First-principles data

When Bi$_{3}$SbO$_{8}$ (#2) is calculated with MACE-MPA-0 (machine-learned potential), the E$_{f}$ is -1.37 eV per atom.

We ran r2SCAN meta-GGA on Sn$_{2}$Cu$_{2}$Ni (#187) and found that its E$_{f}$ is -0.06 eV per atom.

We ran DFT-LDA on Ni$_{2}$RuW (#119) and found that its E$_{f}$ is -0.07 eV per atom.

We ran vdW-DF2 on Zn6ZrO8 (Fm-3m) and found that its E$_{f}$ is -1.85 eV per atom.

We ran PET-MAD-S 1.6 (machine-learned potential) on Sn$_{2}$SSe (#141) and found that its E$_{f}$ is -0.41 eV per atom.

When monoclinic wolframite-type CuWO4 (P2/c) is calculated with DFT (PBEsol) (remark: not the ground state), the E$_{f}$ is -1.61 eV per atom. Measurements on CuWO4 (P-1) find a formation enthalpy of -1105 kJ/mol (298 K).

We ran PET-OMat-S+D3(BJ) (machine-learned potential) on CoAsS (#29) and found that its E$_{f}$ is -0.59 eV per atom.

When Zr$_{2}$HfSSe$_{5}$ (#156) is calculated with rVV10, the E$_{f}$ is -1.37 eV per atom.